We ran ωB97M-V/SMD//B3LYP-D4 with 12 explicit outer waters and a learned potential's vibrations on the aqueous conversion of [CeCl2(OH)(H2O)4]⁺ (capped trigonal prismatic, singlet) to [CeCl2(OH)(H2O)5]⁺ (dodecahedral, singlet) (any H2O consumed or released counted as liquid water) (remark: not checked against measurements; unsure by about 10 kJ/mol) and found that its standard Gibbs energy change at 25 °C is 12.0 kJ/mol. We ran LC-ωPBE-D3(BJ)/SMD//B3LYP-D4 with no outer waters on the aqueous conversion of [TiF2(OH)2(H2O)2]⁻ (distorted octahedral, doublet) to [TiF2(OH)2(H2O)]⁻ (trigonal bipyramidal, doublet) (any H2O consumed or released counted as liquid water) (remark: not checked against measurements) and found that its standard Gibbs energy change at 25 °C is -5.5 kJ/mol. We ran PBE0-D3(BJ)/SMD//B3LYP-D4 with no outer waters on the aqueous conversion of [Sr(C2H4NO2)(OH)(H2O)6] (distorted dodecahedral, singlet, ligand bound by 1 carboxyl O) to [Sr(C2H4NO2)(OH)(H2O)4] (capped octahedral, singlet, ligand bound by 1 amine N and 1 carboxyl O) (balanced by liquid water; ligand, in any protonation state: glycinate) (remark: not checked against measurements) and found that its standard Gibbs energy change at 25 °C is -2.4 kJ/mol. We ran LC-ωPBE-D3(BJ)/SMD//B3LYP-D4 with no outer waters on the aqueous conversion of [Sc(C2O4)2(H2O)3]⁻ (pentagonal bipyramidal, singlet, ligand bound by 4 carboxyl O) to [Sc(C2O4)2(H2O)4]⁻ (dodecahedral, singlet, ligand bound by 4 carboxyl O) (balanced by liquid water; ligand, in any protonation state: oxalate) (remark: not checked against measurements) and found that its standard Gibbs energy change at 25 °C is 26.7 kJ/mol.